DFT results

[r2SCAN with a full core hole] amorphous ternary oxide containing gallium and zinc in a mole ratio of 1 to 5, mean spectrum of 8 random O atoms, quenched, defect-free, sample ID 1, 1 eV broadening applied, energy calibrant: measured ZnO peak (remark: such values missed their lab check; a learned potential made the glass): rising-edge energy at 0.25 Mb in the O K-edge absorption spectrum = 532.44 eV, centroid energy of the O K-edge absorption spectrum between 528 and 548 eV = 538.61 eV, photon energy at the only peak of the oxygen K-edge X-ray absorption spectrum = 535.6 eV
[r2SCAN with half a core hole] a-In–Ga–Zn–O with cation ratio In:Ga:Zn = 1:3:2, O atom (of a hydroxyl; neighbours Ga at 1.92 Å (which has 5 O), In at 2.18 Å (5 O); H at 0.980 Å; 0.98 Å from the defect) at interstitial H (charge +1; as a hydroxyl; nearest metals Ga at 2.5 Å, In at 2.6 Å, Zn at 2.7 Å, Ga at 2.9 Å and Ga at 3.3 Å), convolved with a 1 eV broadening function, energies calibrated on the observed peak of ZnO (remark: such values missed their lab check; a learned potential made the glass): rising-edge energy at 0.25 Mb in the O K-edge absorption spectrum = 533.63 eV, centroid energy of the O K-edge absorption spectrum between 528 and 548 eV = 540.16 eV, X-ray absorption peak energy E_p (O K edge, 1st of 2 peaks) = 537.4 eV, O K-edge absorption peak energy (2nd of 2 peaks) = 540.2 eV
[LAK with a full core hole on r2SCAN geometries] amorphous phase of InGaZnO4 (3 K/ps quench), O atom (neighbours Zn at 1.98 Å (which has 4 O), In at 2.08 Å (5 O), In at 2.13 Å (5 O), In at 2.54 Å (4 O); 3.09 Å from the defect) at an O vacancy (charge 0; the missing O was bonded to 3 In; nearest metals In at 1.9 Å, In at 2.0 Å, In at 2.1 Å, Zn at 2.9 Å and Ga at 3.4 Å), convolved with a 1 eV broadening function, energies calibrated on the observed peak of ZnO (remark: such values missed their lab check; a learned potential made the glass): rising-edge energy at 0.25 Mb in the O K-edge absorption spectrum = 531.06 eV, centroid energy of the O K-edge absorption spectrum between 528 and 548 eV = 538.14 eV, X-ray absorption peak energy E_p (O K edge, 1st of 4 peaks) = 532.3 eV, O K-edge absorption peak energy (2nd of 4 peaks) = 535.0 eV, position of the 3rd of 4 oxygen K-edge X-ray absorption peaks = 537.5 eV, 4th peak energy in O K-XANES (of 4 peaks) = 541.5 eV
[r2SCAN with a full core hole] amorphous ternary oxide containing indium and zinc in a mole ratio of 1 to 1, O atom (neighbours Zn at 1.90 Å (which has 4 O), Zn at 1.91 Å (4 O), Zn at 1.94 Å (4 O), Zn at 2.36 Å (5 O)), quenched, defect-free, sample ID 5, 1 eV broadening applied, energy calibrant: measured ZnO peak (remark: such values missed their lab check; a learned potential made the glass): rising-edge energy at 0.25 Mb in the O K-edge absorption spectrum = 532.05 eV, centroid energy of the O K-edge absorption spectrum between 528 and 548 eV = 538.76 eV, X-ray absorption peak energy E_p (O K edge, 1st of 4 peaks) = 534.7 eV, O K-edge absorption peak energy (2nd of 4 peaks) = 538.4 eV, position of the 3rd of 4 oxygen K-edge X-ray absorption peaks = 541.3 eV, 4th peak energy in O K-XANES (of 4 peaks) = 544.8 eV
[r2SCAN with a full core hole] amorphous In-Ga-Zn oxide (In:Ga:Zn = 3:2:1), O atom (neighbours In at 2.10 Å (which has 6 O), Ga at 2.13 Å (5 O), In at 2.17 Å (6 O), In at 2.18 Å (5 O)), defect-free, quenched sample 3, 1 eV broadening, energy scale calibrated to ZnO's measured peak (remark: such values missed their lab check; a learned potential made the glass): rising-edge energy at 0.25 Mb in the O K-edge absorption spectrum = 531.81 eV, centroid energy of the O K-edge absorption spectrum between 528 and 548 eV = 538.20 eV, X-ray absorption peak energy E_p (O K edge, 1st of 3 peaks) = 533.5 eV, O K-edge absorption peak energy (2nd of 3 peaks) = 538.4 eV, position of the 3rd of 3 oxygen K-edge X-ray absorption peaks = 540.3 eV
[LAK with a full core hole on r2SCAN geometries] a-In–Ga–Zn–O with cation ratio In:Ga:Zn = 2:1:3, O atom (neighbours Ga at 1.85 Å (which has 4 O), In at 2.19 Å (6 O), In at 2.24 Å (6 O), In at 2.39 Å (6 O)), quenched, defect-free, sample ID 1, 1 eV broadening applied, energy calibrant: measured ZnO peak (remark: such values missed their lab check; a learned potential made the glass): rising-edge energy at 0.25 Mb in the O K-edge absorption spectrum = 532.23 eV, centroid energy of the O K-edge absorption spectrum between 528 and 548 eV = 538.18 eV, X-ray absorption peak energy E_p (O K edge, 1st of 2 peaks) = 534.0 eV, O K-edge absorption peak energy (2nd of 2 peaks) = 537.6 eV
[r2SCAN with a full core hole] amorphous Ga-Zn oxide (Ga:Zn = 2:1), O atom (neighbours Ga at 1.81 Å (which has 4 O), Ga at 1.84 Å (4 O), Zn at 2.04 Å (4 O)), defect-free, quenched sample 1, 1 eV broadening, energy scale calibrated to ZnO's measured peak (remark: such values missed their lab check; a learned potential made the glass): rising-edge energy at 0.25 Mb in the O K-edge absorption spectrum = 532.76 eV, centroid energy of the O K-edge absorption spectrum between 528 and 548 eV = 538.70 eV, X-ray absorption peak energy E_p (O K edge, 1st of 2 peaks) = 535.2 eV, O K-edge absorption peak energy (2nd of 2 peaks) = 543.7 eV
[r2SCAN with half a core hole] amorphous In-Ga-Zn oxide (In:Ga:Zn = 2:1:2), O atom (neighbours Ga at 1.82 Å (which has 4 O), Ga at 1.87 Å (4 O), Zn at 2.01 Å (5 O)), defect-free, quenched sample 5, 1 eV broadening, energy scale calibrated to ZnO's measured peak (remark: such values missed their lab check; a learned potential made the glass): rising-edge energy at 0.25 Mb in the O K-edge absorption spectrum = 532.78 eV, centroid energy of the O K-edge absorption spectrum between 528 and 548 eV = 539.08 eV, X-ray absorption peak energy E_p (O K edge, 1st of 2 peaks) = 535.5 eV, O K-edge absorption peak energy (2nd of 2 peaks) = 544.3 eV
[LAK with a full core hole on r2SCAN geometries] amorphous ternary oxide containing indium and gallium in a mole ratio of 1 to 1, O atom (neighbours Ga at 1.86 Å (which has 5 O), In at 2.07 Å (4 O), In at 2.16 Å (5 O); 2.78 Å from the defect) at an O vacancy (charge 0; the missing O was bonded to 3 In and 1 Ga; nearest metals Ga at 1.6 Å, In at 2.1 Å, In at 2.3 Å, In at 2.6 Å and In at 3.2 Å), convolved with a 1 eV broadening function, energies calibrated on the observed peak of ZnO (remark: such values missed their lab check; a learned potential made the glass): rising-edge energy at 0.25 Mb in the O K-edge absorption spectrum = 531.51 eV, centroid energy of the O K-edge absorption spectrum between 528 and 548 eV = 538.44 eV, X-ray absorption peak energy E_p (O K edge, 1st of 2 peaks) = 533.9 eV, O K-edge absorption peak energy (2nd of 2 peaks) = 538.5 eV
[r2SCAN with half a core hole] amorphous ternary oxide containing indium and zinc in a mole ratio of 2 to 1, O atom (neighbours In at 2.07 Å (which has 5 O), In at 2.08 Å (6 O), In at 2.14 Å (6 O), Zn at 2.20 Å (5 O)), quenched, defect-free, sample ID 8, 1 eV broadening applied, energy calibrant: measured ZnO peak (remark: such values missed their lab check; a learned potential made the glass): rising-edge energy at 0.25 Mb in the O K-edge absorption spectrum = 531.54 eV, centroid energy of the O K-edge absorption spectrum between 528 and 548 eV = 538.65 eV, X-ray absorption peak energy E_p (O K edge, 1st of 3 peaks) = 533.1 eV, O K-edge absorption peak energy (2nd of 3 peaks) = 537.2 eV, position of the 3rd of 3 oxygen K-edge X-ray absorption peaks = 539.7 eV
[r2SCAN with a full core hole] amorphous ternary oxide containing indium and gallium in a mole ratio of 1 to 5, O atom (neighbours Ga at 1.81 Å (which has 4 O), Ga at 1.82 Å (4 O)), quenched, defect-free, sample ID 8, 1 eV broadening applied, energy calibrant: measured ZnO peak (remark: such values missed their lab check; a learned potential made the glass): rising-edge energy at 0.25 Mb in the O K-edge absorption spectrum = 531.84 eV, centroid energy of the O K-edge absorption spectrum between 528 and 548 eV = 538.93 eV, X-ray absorption peak energy E_p (O K edge, 1st of 4 peaks) = 534.1 eV, O K-edge absorption peak energy (2nd of 4 peaks) = 536.5 eV, position of the 3rd of 4 oxygen K-edge X-ray absorption peaks = 541.3 eV, 4th peak energy in O K-XANES (of 4 peaks) = 544.6 eV
[r2SCAN with half a core hole] a-In–Ga–Zn–O with cation ratio In:Ga:Zn = 2:3:1, O atom (neighbours Ga at 1.92 Å (which has 5 O), Ga at 1.94 Å (5 O), Zn at 2.03 Å (4 O), In at 2.43 Å (6 O)), quenched, defect-free, sample ID 1, 1 eV broadening applied, energy calibrant: measured ZnO peak (remark: such values missed their lab check; a learned potential made the glass): rising-edge energy at 0.25 Mb in the O K-edge absorption spectrum = 532.30 eV, centroid energy of the O K-edge absorption spectrum between 528 and 548 eV = 539.03 eV, X-ray absorption peak energy E_p (O K edge, 1st of 4 peaks) = 535.5 eV, O K-edge absorption peak energy (2nd of 4 peaks) = 538.4 eV, position of the 3rd of 4 oxygen K-edge X-ray absorption peaks = 541.2 eV, 4th peak energy in O K-XANES (of 4 peaks) = 544.5 eV
[LAK with a full core hole on r2SCAN geometries] a-In–Ga–Zn–O with cation ratio In:Ga:Zn = 2:1:1, O atom (neighbours Zn at 1.92 Å (which has 4 O), In at 2.04 Å (5 O), In at 2.07 Å (6 O), Ga at 2.33 Å (5 O)), quenched, defect-free, sample ID 6, 1 eV broadening applied, energy calibrant: measured ZnO peak (remark: such values missed their lab check; a learned potential made the glass): rising-edge energy at 0.25 Mb in the O K-edge absorption spectrum = 531.90 eV, centroid energy of the O K-edge absorption spectrum between 528 and 548 eV = 538.82 eV, X-ray absorption peak energy E_p (O K edge, 1st of 4 peaks) = 533.7 eV, O K-edge absorption peak energy (2nd of 4 peaks) = 535.0 eV, position of the 3rd of 4 oxygen K-edge X-ray absorption peaks = 539.9 eV, 4th peak energy in O K-XANES (of 4 peaks) = 546.6 eV
[r2SCAN with half a core hole] amorphous ternary oxide containing indium and gallium in a mole ratio of 2 to 1, O atom (neighbours Ga at 1.98 Å (which has 6 O), In at 2.10 Å (6 O), In at 2.14 Å (6 O)), quenched, defect-free, sample ID 2, 1 eV broadening applied, energy calibrant: measured ZnO peak (remark: such values missed their lab check; a learned potential made the glass): rising-edge energy at 0.25 Mb in the O K-edge absorption spectrum = 530.96 eV, centroid energy of the O K-edge absorption spectrum between 528 and 548 eV = 538.60 eV, X-ray absorption peak energy E_p (O K edge, 1st of 4 peaks) = 533.4 eV, O K-edge absorption peak energy (2nd of 4 peaks) = 537.3 eV, position of the 3rd of 4 oxygen K-edge X-ray absorption peaks = 539.8 eV, 4th peak energy in O K-XANES (of 4 peaks) = 545.7 eV
[r2SCAN with half a core hole] amorphous In-Ga-Zn oxide (In:Ga:Zn = 1:1:2), O atom (neighbours Ga at 1.92 Å (which has 4 O), Zn at 1.97 Å (4 O), Zn at 1.99 Å (4 O), Zn at 2.05 Å (4 O); 2.48 Å from the defect) at an O vacancy (charge +2; the missing O was bonded to 1 In and 3 Zn; nearest metals Zn at 2.0 Å, Zn at 2.0 Å, Zn at 2.3 Å, In at 2.4 Å and In at 3.3 Å), 1 eV broadening, energy scale calibrated to ZnO's measured peak (remark: such values missed their lab check; a learned potential made the glass; includes a lasting rearrangement of the glass): rising-edge energy at 0.25 Mb in the O K-edge absorption spectrum = 532.44 eV, centroid energy of the O K-edge absorption spectrum between 528 and 548 eV = 538.85 eV, X-ray absorption peak energy E_p (O K edge, 1st of 2 peaks) = 537.9 eV, O K-edge absorption peak energy (2nd of 2 peaks) = 544.0 eV
[r2SCAN with a full core hole] amorphous ternary oxide containing gallium and zinc in a mole ratio of 1 to 2, O atom (of a hydroxyl; neighbours Ga at 1.92 Å (which has 4 O), Zn at 2.08 Å (4 O), Zn at 2.22 Å (5 O); H at 0.970 Å; 0.97 Å from the defect) at interstitial H (charge +1; as a hydroxyl; nearest metals Ga at 2.4 Å, Zn at 2.5 Å, Zn at 2.6 Å, Ga at 2.8 Å and Zn at 3.1 Å), convolved with a 1 eV broadening function, energies calibrated on the observed peak of ZnO (remark: such values missed their lab check; a learned potential made the glass): rising-edge energy at 0.25 Mb in the O K-edge absorption spectrum = 534.07 eV, centroid energy of the O K-edge absorption spectrum between 528 and 548 eV = 539.09 eV, photon energy at the only peak of the oxygen K-edge X-ray absorption spectrum = 536.4 eV
[r2SCAN with half a core hole] a-In–Ga–Zn–O with cation ratio In:Ga:Zn = 3:1:1, O atom (of a hydroxyl; neighbours Zn at 1.98 Å (which has 4 O), In at 2.10 Å (5 O); H at 0.973 Å; 0.97 Å from the defect) at interstitial H (charge +1; as a hydroxyl; nearest metals Zn at 2.4 Å, In at 2.6 Å, In at 2.7 Å, In at 2.8 Å and In at 3.4 Å), convolved with a 1 eV broadening function, energies calibrated on the observed peak of ZnO (remark: such values missed their lab check; a learned potential made the glass): rising-edge energy at 0.25 Mb in the O K-edge absorption spectrum = 533.72 eV, centroid energy of the O K-edge absorption spectrum between 528 and 548 eV = 539.99 eV, photon energy at the only peak of the oxygen K-edge X-ray absorption spectrum = 538.0 eV
[r2SCAN with half a core hole] amorphous ternary oxide containing indium and zinc in a mole ratio of 5 to 1, O atom (neighbours In at 2.04 Å (which has 5 O), In at 2.08 Å (5 O), In at 2.20 Å (6 O)), quenched, defect-free, sample ID 5, 1 eV broadening applied, energy calibrant: measured ZnO peak (remark: such values missed their lab check; a learned potential made the glass): rising-edge energy at 0.25 Mb in the O K-edge absorption spectrum = 530.79 eV, centroid energy of the O K-edge absorption spectrum between 528 and 548 eV = 538.43 eV, X-ray absorption peak energy E_p (O K edge, 1st of 5 peaks) = 533.1 eV, O K-edge absorption peak energy (2nd of 5 peaks) = 536.8 eV, position of the 3rd of 5 oxygen K-edge X-ray absorption peaks = 538.9 eV, 4th peak energy in O K-XANES (of 5 peaks) = 543.6 eV
[LAK with a full core hole on r2SCAN geometries] amorphous In-Ga oxide (In:Ga = 1:2), O atom (neighbours Ga at 1.83 Å (which has 4 O), Ga at 1.93 Å (4 O), Ga at 1.94 Å (5 O)), defect-free, quenched sample 6, 1 eV broadening, energy scale calibrated to ZnO's measured peak (remark: such values missed their lab check; a learned potential made the glass): rising-edge energy at 0.25 Mb in the O K-edge absorption spectrum = 532.96 eV, centroid energy of the O K-edge absorption spectrum between 528 and 548 eV = 538.52 eV, X-ray absorption peak energy E_p (O K edge, 1st of 3 peaks) = 535.1 eV, O K-edge absorption peak energy (2nd of 3 peaks) = 538.0 eV, position of the 3rd of 3 oxygen K-edge X-ray absorption peaks = 546.0 eV
[LAK with a full core hole on r2SCAN geometries] amorphous In-Ga-Zn oxide (In:Ga:Zn = 4:1:1), O atom (neighbours In at 2.08 Å (which has 6 O), In at 2.08 Å (6 O), In at 2.13 Å (5 O)), defect-free, quenched sample 5, 1 eV broadening, energy scale calibrated to ZnO's measured peak (remark: such values missed their lab check; a learned potential made the glass): rising-edge energy at 0.25 Mb in the O K-edge absorption spectrum = 531.40 eV, centroid energy of the O K-edge absorption spectrum between 528 and 548 eV = 537.85 eV, X-ray absorption peak energy E_p (O K edge, 1st of 2 peaks) = 533.3 eV, O K-edge absorption peak energy (2nd of 2 peaks) = 538.3 eV
[r2SCAN with a full core hole] amorphous In-Ga-Zn oxide (In:Ga:Zn = 5:1:6), O atom (neighbours Zn at 2.00 Å (which has 5 O), In at 2.11 Å (6 O), In at 2.15 Å (5 O), In at 2.28 Å (6 O)), defect-free, quenched sample 5, 1 eV broadening, energy scale calibrated to ZnO's measured peak (remark: such values missed their lab check; a learned potential made the glass): rising-edge energy at 0.25 Mb in the O K-edge absorption spectrum = 531.78 eV, centroid energy of the O K-edge absorption spectrum between 528 and 548 eV = 538.67 eV, X-ray absorption peak energy E_p (O K edge, 1st of 2 peaks) = 533.7 eV, O K-edge absorption peak energy (2nd of 2 peaks) = 538.9 eV
[r2SCAN with a full core hole] amorphous In-Ga-Zn oxide (In:Ga:Zn = 1:4:1), O atom (neighbours Ga at 1.86 Å (which has 4 O), Ga at 1.97 Å (5 O), In at 2.06 Å (5 O)), defect-free, quenched sample 3, 1 eV broadening, energy scale calibrated to ZnO's measured peak (remark: such values missed their lab check; a learned potential made the glass): rising-edge energy at 0.25 Mb in the O K-edge absorption spectrum = 532.26 eV, centroid energy of the O K-edge absorption spectrum between 528 and 548 eV = 538.81 eV, photon energy at the only peak of the oxygen K-edge X-ray absorption spectrum = 536.1 eV
[LAK with a full core hole on r2SCAN geometries] a-In–Ga–Zn–O with cation ratio In:Ga:Zn = 4:2:3, O atom (neighbours Ga at 1.96 Å (which has 4 O), Zn at 2.00 Å (4 O), Ga at 2.01 Å (5 O), In at 2.40 Å (6 O)), quenched, defect-free, sample ID 5, 1 eV broadening applied, energy calibrant: measured ZnO peak (remark: such values missed their lab check; a learned potential made the glass): rising-edge energy at 0.25 Mb in the O K-edge absorption spectrum = 532.38 eV, centroid energy of the O K-edge absorption spectrum between 528 and 548 eV = 538.36 eV, X-ray absorption peak energy E_p (O K edge, 1st of 2 peaks) = 534.4 eV, O K-edge absorption peak energy (2nd of 2 peaks) = 538.6 eV
[r2SCAN with a full core hole] amorphous ternary oxide containing gallium and zinc in a mole ratio of 1 to 1, O atom (neighbours Ga at 1.87 Å (which has 5 O), Zn at 1.94 Å (4 O), Ga at 2.07 Å (5 O), Zn at 2.21 Å (5 O)), quenched, defect-free, sample ID 8, 1 eV broadening applied, energy calibrant: measured ZnO peak (remark: such values missed their lab check; a learned potential made the glass): rising-edge energy at 0.25 Mb in the O K-edge absorption spectrum = 532.34 eV, centroid energy of the O K-edge absorption spectrum between 528 and 548 eV = 539.11 eV, X-ray absorption peak energy E_p (O K edge, 1st of 3 peaks) = 534.4 eV, O K-edge absorption peak energy (2nd of 3 peaks) = 539.3 eV, position of the 3rd of 3 oxygen K-edge X-ray absorption peaks = 541.4 eV
[LAK with a full core hole on r2SCAN geometries] amorphous In-Ga-Zn oxide (In:Ga:Zn = 1:2:1), O atom (neighbours Ga at 1.81 Å (which has 4 O), Zn at 2.01 Å (4 O), Zn at 2.06 Å (5 O), In at 2.24 Å (7 O)), defect-free, quenched sample 5, 1 eV broadening, energy scale calibrated to ZnO's measured peak (remark: such values missed their lab check; a learned potential made the glass): rising-edge energy at 0.25 Mb in the O K-edge absorption spectrum = 532.19 eV, centroid energy of the O K-edge absorption spectrum between 528 and 548 eV = 538.79 eV, X-ray absorption peak energy E_p (O K edge, 1st of 3 peaks) = 533.3 eV, O K-edge absorption peak energy (2nd of 3 peaks) = 535.9 eV, position of the 3rd of 3 oxygen K-edge X-ray absorption peaks = 539.6 eV
[LAK with a full core hole on r2SCAN geometries] In2O3 in the amorphous phase, O atom (neighbours In at 2.04 Å (which has 4 O), In at 2.07 Å (5 O), In at 2.13 Å (5 O); 2.83 Å from the defect) at an O vacancy (charge +2; the missing O was bonded to 3 In; nearest metals In at 2.3 Å, In at 2.4 Å, In at 3.3 Å, In at 3.4 Å and In at 4.0 Å), convolved with a 1 eV broadening function, energies calibrated on the observed peak of ZnO (remark: such values missed their lab check; a learned potential made the glass; includes a lasting rearrangement of the glass): rising-edge energy at 0.25 Mb in the O K-edge absorption spectrum = 531.45 eV, centroid energy of the O K-edge absorption spectrum between 528 and 548 eV = 538.30 eV, X-ray absorption peak energy E_p (O K edge, 1st of 3 peaks) = 533.1 eV, O K-edge absorption peak energy (2nd of 3 peaks) = 537.2 eV, position of the 3rd of 3 oxygen K-edge X-ray absorption peaks = 542.3 eV
[r2SCAN with a full core hole] amorphous In-Ga-Zn oxide (In:Ga:Zn = 10:1:1), O atom (neighbours Ga at 1.86 Å (which has 4 O), In at 2.03 Å (5 O), In at 2.10 Å (6 O)), defect-free, quenched sample 7, 1 eV broadening, energy scale calibrated to ZnO's measured peak (remark: such values missed their lab check; a learned potential made the glass): rising-edge energy at 0.25 Mb in the O K-edge absorption spectrum = 531.64 eV, centroid energy of the O K-edge absorption spectrum between 528 and 548 eV = 538.52 eV, X-ray absorption peak energy E_p (O K edge, 1st of 2 peaks) = 533.6 eV, O K-edge absorption peak energy (2nd of 2 peaks) = 538.6 eV
[r2SCAN with half a core hole] amorphous In-Zn oxide (In:Zn = 1:2), O atom (neighbours Zn at 1.97 Å (which has 4 O), Zn at 2.03 Å (4 O), In at 2.11 Å (5 O), In at 2.31 Å (6 O); 2.23 Å from the defect) at an O vacancy (charge +2; the missing O was bonded to 2 In and 2 Zn; nearest metals Zn at 1.7 Å, In at 2.2 Å, In at 2.3 Å, Zn at 2.9 Å and Zn at 3.2 Å), 1 eV broadening, energy scale calibrated to ZnO's measured peak (remark: such values missed their lab check; a learned potential made the glass): rising-edge energy at 0.25 Mb in the O K-edge absorption spectrum = 531.53 eV, centroid energy of the O K-edge absorption spectrum between 528 and 548 eV = 538.37 eV, X-ray absorption peak energy E_p (O K edge, 1st of 2 peaks) = 534.3 eV, O K-edge absorption peak energy (2nd of 2 peaks) = 537.6 eV
[r2SCAN with a full core hole] amorphous ternary oxide containing gallium and zinc in a mole ratio of 5 to 1, O atom (neighbours Ga at 1.85 Å (which has 4 O), Ga at 1.93 Å (5 O), Ga at 1.98 Å (5 O)), quenched, defect-free, sample ID 1, 1 eV broadening applied, energy calibrant: measured ZnO peak (remark: such values missed their lab check; a learned potential made the glass): rising-edge energy at 0.25 Mb in the O K-edge absorption spectrum = 532.60 eV, centroid energy of the O K-edge absorption spectrum between 528 and 548 eV = 539.07 eV, X-ray absorption peak energy E_p (O K edge, 1st of 4 peaks) = 534.9 eV, O K-edge absorption peak energy (2nd of 4 peaks) = 537.5 eV, position of the 3rd of 4 oxygen K-edge X-ray absorption peaks = 540.9 eV, 4th peak energy in O K-XANES (of 4 peaks) = 543.9 eV
[r2SCAN with a full core hole] amorphous ternary oxide containing indium and gallium in a mole ratio of 3 to 1, O atom (neighbours Ga at 1.90 Å (which has 4 O), In at 2.08 Å (7 O), In at 2.16 Å (6 O), In at 2.39 Å (6 O)), quenched, defect-free, sample ID 8, 1 eV broadening applied, energy calibrant: measured ZnO peak (remark: such values missed their lab check; a learned potential made the glass): rising-edge energy at 0.25 Mb in the O K-edge absorption spectrum = 532.46 eV, centroid energy of the O K-edge absorption spectrum between 528 and 548 eV = 538.26 eV, X-ray absorption peak energy E_p (O K edge, 1st of 2 peaks) = 534.3 eV, O K-edge absorption peak energy (2nd of 2 peaks) = 537.1 eV
[LAK with a full core hole on r2SCAN geometries] amorphous In-Zn oxide (In:Zn = 1:3), O atom (neighbours Zn at 1.88 Å (which has 3 O), Zn at 1.95 Å (4 O), In at 2.10 Å (5 O)), defect-free, quenched sample 6, 1 eV broadening, energy scale calibrated to ZnO's measured peak (remark: such values missed their lab check; a learned potential made the glass): rising-edge energy at 0.25 Mb in the O K-edge absorption spectrum = 531.29 eV, centroid energy of the O K-edge absorption spectrum between 528 and 548 eV = 538.37 eV, X-ray absorption peak energy E_p (O K edge, 1st of 5 peaks) = 533.5 eV, O K-edge absorption peak energy (2nd of 5 peaks) = 534.9 eV, position of the 3rd of 5 oxygen K-edge X-ray absorption peaks = 537.0 eV, 4th peak energy in O K-XANES (of 5 peaks) = 542.1 eV